Simulation summary

## Ba3Al2Si2H4 (space group R-3m), (0001) surface
r²SCAN+rVV10 results
surface energy: 0.43 J/m2

## (10$\bar{1}$2)-oriented Ir$_3$Ho$_5$ surface (space group P6$_3$/mcm)
DFT (r2SCAN) results
surface energy: 1.07 J/m2

## Be$_2$KF$_5$ (space group P321)
r²SCAN+U, at the ground state's structure results
estimated depth of Eu²⁺'s 5d level below the conduction band: 1.31 eV

## CsTlF2 (space group P21/m)
r²SCAN+rVV10 results
theoretical band gap: 3.98 eV

## (0001)-oriented Cd$_2$Pd$_{11}$Ba$_4$H$_2$ surface (space group R$\bar{3}$m)
DFT (r2SCAN) results
work function: 1.76 eV

## B2 cobalt aluminide (space group Pm$\bar{3}$m)
DFT (PBE) results
net moment: 0.00 μB/atom

## high-k/metal gate stack of TiN over 1.4 nm HfO$_2$ over 1 nm SiO$_2$ with 2 N incorporated in the oxygen plane and 2 Sc in the contact plane
LDA results
threshold voltage: -0.220 V
log10 of the gate leakage: -1.86 A/cm²
channel charge: 12.5 10¹²/cm²
effective work function: 4.00 eV
work of separation: 7.50 J/m²

## (210)-oriented CuBaSi surface (space group P2$_1$3)
DFT (r2SCAN) results
work function: 2.96 eV